Au7Ag2In2 in C2/m, neutral Ag-on-Au antisite (10-fold site), 33-atom cell by r2SCAN meta-GGA => mean outward shift of the defect site's first shell of neighbours -0.003 Å, largest shift of a host atom 0.053 Å
HfTi₂Te₃ in P6̄2c by PET-OMat-S (machine-learned potential) => volume 22 Å³ per atom